Calculated properties

1. CaGaI₃ (calcium gallium iodide) (space group C2/m, monoclinic): PET-OMAD-S (machine-learned potential) bulk modulus 10 GPa